{"compound": "single aluminum atom on the (100) face of copper", "system": "adsorbed without reacting with the surface", "method": "RPBE", "remark": "the same calculation in r2SCAN+rVV10 missed its lab check", "energy gain on adsorption of an isolated atom, E(slab) + E(free atom) − E(adatom/slab) [eV]": 3.04}
{"compound": "In-Zn-O in the amorphous phase (In:Zn at. ratio 1:5)", "system": "hydroxyl's O at interstitial H (charge +1)", "method": "r2SCAN ΔSCF", "remark": "a learned potential made the glass; most sites include a lasting rearrangement of the glass", "intersite spread in the chemical shift of the O 1s photoelectron binding energy (1σ, 8 sites) [eV]": 0.41}
{"compound": "amorphous HfO2 with 6.7 OH per nm²", "system": "reaction [C6H13S]* + HfCl4 → Cl* + [C6H13S]HfCl3 at a full inhibitor layer of hexanethiol (bound by HexSH + OH* → C6H13S* + H2O; 4.2 per nm²), less one molecule per cell,, 1.19 nm² cell, gas at 10 Pa", "method": "transition-state theory on rev-vdW-DF2//r2SCAN+rVV10", "remark": "not checked against measurements; a lower path may exist; from a constrained structure, not a true saddle; one patch of a glass that a learned potential made; the products lie above the transition state; the top may be a constrained point on the way into the layer; with estimated vibrations", "log10 of the rate constant from the adsorbed state in s⁻¹ at 250 °C": 1.7}
{"compound": "gaseous SnClBr2", "system": "name: dibromochlorotin", "method": "binary-encounter-Bethe (BEB) theory on Hartree-Fock orbitals with an ωB97M-V threshold", "remark": "not checked against measurements", "kiz (Maxwellian, Te = 2 eV) [m³/s]": 3.7e-16, "kiz (Maxwellian, Te = 3 eV) [m³/s]": 3.3e-15, "kiz (Maxwellian, Te = 5 eV) [m³/s]": 2.2e-14, "kiz (Maxwellian, Te = 10 eV) [m³/s]": 1.1e-13}